Simulation summary

crystal  space group  method  volume [Å³ per atom]
BaS5Sr4  Immm, No. 71  r2SCAN+rVV10  28.3